| crystal | symmetry | system | theory | remark | result |
|---|---|---|---|---|---|
| Ba6 Ga5 O1 | R-3c, #167 | neutral Ga vacancy defect (VGa) (4-fold site), 24-atom supercell | HSE06 | doubtful: the average over energy may be far from the value at the Fermi level itself, and can even change the other way | density of states N(E) averaged over approximately E_F ± 0.4 eV 0.478 states/eV per atom |
| rock salt TiC | - | Ca on the Ti site (CaTi), substituted fraction x = 1/16 | HSE06 | - | density of states N(E) averaged over approximately E_F ± 0.4 eV 0.180 states/eV per atom |
| V | Im-3m, #229 | - | rVV10 | - | density of states N(E) averaged over approximately E_F ± 0.4 eV 1.653 states/eV per atom |
| As1 Cr2 | P4/nmm, #129 | Mo on the Cr site (MoCr) (9-fold site), substituted fraction x = 1/16 | PBEsol | doubtful | density of states N(E) averaged over approximately E_F ± 0.4 eV 0.884 states/eV per atom; DOS spin polarization near E_F -17.49 %; total spin moment per cell 4.866 μ_B; maximum local spin moment 1.524 μ_B |
| Ba1 Nb1 O8 P2 | P-3m1, #164 | Sn on the P site (SnP), substituted fraction x = 1/6 | r2SCAN+SOC | - | density of states N(E) averaged over approximately E_F ± 0.4 eV 0.006 states/eV per atom |
| TaW3S6Se2 | P-6m2 | - | SG4 | - | density of states N(E) averaged over approximately E_F ± 0.4 eV 0.208 states/eV per atom |
| Co1 In1 Ti2 | P-1, #2 | - | BEEF-vdW | - | density of states N(E) averaged over approximately E_F ± 0.4 eV 0.901 states/eV per atom |
| A15 Ta3Au | Pm-3n | W substituting for Ta, 1 in 24 | optB88-vdW | - | density of states N(E) averaged over approximately E_F ± 0.4 eV 1.107 states/eV per atom |
| 1T-NbTe2 | P-3m1 | Bi substituting for Te, 25% Bi | optB88-vdW | - | density of states N(E) averaged over approximately E_F ± 0.4 eV 0.665 states/eV per atom |
| Mg2Rh5B4 | Fmmm | N substituting for B, 25% N | HSE06 | - | density of states N(E) averaged over approximately E_F ± 0.4 eV 0.252 states/eV per atom |
| Ge3 Sb2 Se1 Te5 | P1, #1 | Al on the Ge site (AlGe) (site 2 of 3), substituted fraction x = 1/9 | LDA | - | density of states N(E) averaged over approximately E_F ± 0.4 eV 0.284 states/eV per atom |
| Ag1 In1 Zn1 | P3m1, #156 | neutral In vacancy defect (VIn), 27-atom supercell | LDA | doubtful | density of states N(E) averaged over approximately E_F ± 0.4 eV 0.334 states/eV per atom |
| Al1 C1 Nb1 Zr1 | P-3m1, #164 | - | r2SCAN+SOC | - | density of states N(E) averaged over approximately E_F ± 0.4 eV 0.360 states/eV per atom |
| Al4 Ni1 Pt2 Ru1 | I4/mmm, #139 | neutral Ni on the Ru site (NiRu), 32-atom supercell | r2SCAN+rVV10 | - | density of states N(E) averaged over approximately E_F ± 0.4 eV 0.363 states/eV per atom |
| In3 Te4 | C2/m, #12 | - | r2SCAN+D3(BJ) | - | density of states N(E) averaged over approximately E_F ± 0.4 eV 0.194 states/eV per atom |
| Cr4 Ge1 Se8 | F-43m, #216 | neutral Se vacancy defect (VSe) (3-fold site), 26-atom supercell | LDA | - | density of states N(E) averaged over approximately E_F ± 0.4 eV 0.311 states/eV per atom; DOS spin polarization near E_F 59.96 %; total spin moment per cell 23.83 μ_B; maximum local spin moment 3.570 μ_B |
| Al4 Ni3 Rh1 | P4/mmm, #123 | Mn on the Ni site (MnNi) (site 1 of 2), substituted fraction x = 1/12 | r2SCAN+rVV10 | - | density of states N(E) averaged over approximately E_F ± 0.4 eV 0.461 states/eV per atom |
| Ge2 Pt3 Si1 Ti3 | P-62m, #189 | - | r2SCAN | doubtful: the average over energy may be far from the value at the Fermi level itself, and can even change the other way | density of states N(E) averaged over approximately E_F ± 0.4 eV 0.602 states/eV per atom |
| GeSi5C6 | Cm | Al substituting for Si (site 4 of 5), 4% Al | SCAN+rVV10 | - | density of states N(E) averaged over approximately E_F ± 0.4 eV 0.066 states/eV per atom |
| NbW3Se8 | Imm2 | Sb substituting for W (site 1 of 2), 1 in 6 | GFN1-xTB (tight binding) | doubtful: it relaxed to a cell whose proportions differ from the given one's by over 8% | density of states N(E) averaged over approximately E_F ± 0.4 eV 0.373 states/eV per atom |
| Mo3 Pt2 W3 | P4mm, #99 | Ti on the W site (TiW) (next to 2 Mo, 4 Pt and 6 W), substituted fraction x = 1/12 | HSE06 | - | density of states N(E) averaged over approximately E_F ± 0.4 eV 0.658 states/eV per atom |
| Au12 Ge1 | Im-3, #204 | - | WC | doubtful | density of states N(E) averaged over approximately E_F ± 0.4 eV 0.361 states/eV per atom |
| Au4 Ga3 Sn3 | P3m1, #156 | neutral Au on the Sn site (AuSn) (site 1 of 3), 40-atom supercell | PBEsol | - | density of states N(E) averaged over approximately E_F ± 0.4 eV 0.366 states/eV per atom |
| Ca2 Ni1 Sn2 | C2/m, #12 | - | PBEsol | - | density of states N(E) averaged over approximately E_F ± 0.4 eV 0.543 states/eV per atom |
| V6Fe7 | R-3m | - | r2SCAN | doubtful | density of states N(E) averaged over approximately E_F ± 0.4 eV 0.928 states/eV per atom; DOS spin polarization near E_F 10.68 %; maximum local spin moment 2.524 μ_B |
| Hf2 Nb1 S8 Zr1 | P-3m1, #164 | P on the S site (PS) (site 1 of 4), substituted fraction x = 1/24 | mBEEF | - | density of states N(E) averaged over approximately E_F ± 0.4 eV 0.281 states/eV per atom |
| As1 B3 N1 P1 | Cm, #8 | neutral N on the As site (NAs), 24-atom supercell | r2SCAN | - | density of states N(E) averaged over approximately E_F ± 0.4 eV 0.069 states/eV per atom |
| Ga4 Pd1 Sr2 Zn3 | C222, #21 | - | PBEsol | - | density of states N(E) averaged over approximately E_F ± 0.4 eV 0.422 states/eV per atom |
| Al1 Ta6 W5 | C2/m, #12 | - | HISS | - | density of states N(E) averaged over approximately E_F ± 0.4 eV 0.580 states/eV per atom |
| Ag3 Bi1 Cd2 O6 | C2/m, #12 | S on the O site (SO) (site 2 of 2), substituted fraction x = 1/18 | PBEsol | doubtful: the average over energy may be far from the value at the Fermi level itself, and can even change the other way | density of states N(E) averaged over approximately E_F ± 0.4 eV 0.260 states/eV per atom |
| Ag7 In1 | Fm-3m, #225 | Al on the In site (AlIn), substituted fraction x = 1/4 | PBEsol | - | density of states N(E) averaged over approximately E_F ± 0.4 eV 0.247 states/eV per atom |
| HfTi4C2N3 | R3m | Zr substituting for Ti (site 3 of 4), 1 in 16 | r2SCAN | - | density of states N(E) averaged over approximately E_F ± 0.4 eV 0.325 states/eV per atom |